{"compound": "epsilon-GaSe", "method": "r²SCAN", "powder d_eff [pm/V]": 21.0, "maximum SHG coefficient d for parallel pump and harmonic polarizations [pm/V]": 30.5, "Miller's ratio [pm/V]": 0.105}
{"compound": "MgZn2Se3", "space_group": "Cc", "system": "at 600 K", "method": "r²SCAN", "50% thermal conductivity accumulation frequency [cm-1]": 39, "90% thermal conductivity accumulation frequency [cm-1]": 90}
{"compound": "Bi3AsS3", "space_group": "P21/m", "method": "r²SCAN with spin–orbit coupling", "remark": "The undoped crystal's own electrons and holes change the coefficient by 10 μV/K or more up to 10¹⁹ per cm³ at 300 K, up to 10²⁰ at 600 K and up to 10²⁰ at 900 K, and the second set's often at heavier doping and lower temperature too. Those values hang on the gap, and on giving electrons and holes the same relaxation time. r2SCAN usually makes a gap too narrow. HSE06 gives these bands a gap of 0.05 eV", "Seebeck coefficient along the most conductive principal axis at 300 K without doping [μV K⁻¹]": 30, "Seebeck coefficient along the most conductive principal axis at 600 K without doping [μV K⁻¹]": 20, "Seebeck coefficient along the most conductive principal axis at 900 K without doping [μV K⁻¹]": -13, "Seebeck coeff. (intrinsic, 2nd most conductive direction, 300 K) [μV K⁻¹]": 68, "Seebeck coeff. (intrinsic, 2nd most conductive direction, 600 K) [μV K⁻¹]": 64, "Seebeck coeff. (intrinsic, 2nd most conductive direction, 900 K) [μV K⁻¹]": 27}
{"compound": "In3O3N", "space_group": "R-3m", "method": "r²SCAN", "average In vibrational frequency ω_av [cm-1]": 167, "average O vibrational frequency ω_av [cm-1]": 401, "average N vibrational frequency ω_av [cm-1]": 547}